DFT results

## Cu2CdSnSe4 (Pmm2), +3% shear strain between [001] and [010]
PET-OMat-S (machine-learned potential) results
ΔE vs. the undeformed cell: 1.942 meV/atom
shear component of the stress tensor: 0.813 GPa

## monoclinic C$_{5}$H$_{4}$F$_{2}$OS$_{2}$ (C2/c), +1% biaxial strain parallel to (100)
r²SCAN+D3(BJ) results
ΔE vs. the undeformed cell: 0.217 meV/atom
⟨σ$_{∥}$⟩ (tension positive): 0.262 GPa

## MgCd4S3Te2 (R3m), +3% uniaxial strain along [0001], other dimensions held
MACE-MPA-0+D3(BJ) (machine-learned potential) results
ΔE vs. the undeformed cell: 6.058 meV/atom
longitudinal stress in uniaxial tension (+) or compression (−): 2.233 GPa

## monoclinic HfTiSSe$_{3}$ (Pm), shear strain of +3% between the [010] and [100] directions
r²SCAN+D3(BJ) results
ΔE vs. the undeformed cell: 0.808 meV/atom
shear component of the stress tensor: 0.372 GPa